formula, symmetry, system, functional, remark, formation energy [eV]
BiSeBr (bismuth selenobromide), -, "neutral missing Bi atom (VBi) in a sheet, 36-atom cell, from the pure elements", PET-OMat-S (machine-learned potential), -, 4.01
AuSr₂, "I4/mcm, tetragonal", "neutral missing Au atom (VAu), 24-atom cell, Au-rich", DFT (PBEsol), -, 1.62
Sn3Si3C4Ge2, Cm, "neutral Sn vacancy (next to 4 C), 36-atom cell, from the pure elements", r2SCAN meta-GGA, -, 2.49
InAu₆Mg, "P-6m2, hexagonal", "neutral Au self-interstitial (Auᵢ), 24-atom cell, from the pure elements", DFT (PBEsol), -, 2.07
GaIn₇Se₆S₂, "P1, triclinic", "neutral missing In atom (VIn) (site 5 of 7), 32-atom cell, from the pure elements", PET-OMat-S+D3(BJ) (machine-learned potential), -, 2.04
Al₃CuRu₂, "P4/mmm, tetragonal", "neutral O interstitial (Oᵢ), 24-atom cell, from the pure elements", HSE06 hybrid DFT, doubtful: it includes the strain energy of another functional's geometry, -1.98
Cu₃NiSr₂Si₂, "P3m1, trigonal", "neutral Si on the Cu site (SiCu) (site 2 of 3), 32-atom cell, from the pure elements", HSE06 hybrid DFT, doubtful: it includes the strain energy of another functional's geometry, -0.50
BiAg₁₄Au, "Amm2, orthorhombic", "neutral O interstitial (Oᵢ), 32-atom cell, from the pure elements", DFT-LDA, doubtful: it includes the strain energy of another functional's geometry, -0.92